Simulation summary

Q: What does r²SCAN give for Cl occupying the oxygen site in underdense a-InGaZnO$_4$ (ρ = 5.24 g cm⁻³) (at an O site originally bonded to Ga at 1.81 Å, Ga at 1.86 Å, Zn at 2.00 Å) (remark: a learned potential made the glass; not checked against measurements; one site in one model; the ion has left its site, so it's more like an interstitial near a neutral vacancy)?
A: The E$_c$ − ε(-1/+1) is -0.69 eV.

Task: estimate the r2SCAN+rVV10 result for an inhibitor layer of methoxytrimethylsilane (bound by SiMe3(OMe) + H* → SiC3H9* + CH4O) on OH-terminated amorphous SiO$_2$ (4.1 OH nm⁻²) (1.45 nm² cell, 0.7 molecules per nm²) (remark: one patch of a glass that a learned potential made; the slab has a lower form; this layer may not form).
Answer: mean Si–O bond distance between adsorbate and surface 1.65 Å, average Bader charge on each molecule's largest adsorbed fragment 0.89 e and Δμ per cell vs. the uninhibited surface (positive for positive end outward) 0.07 e Å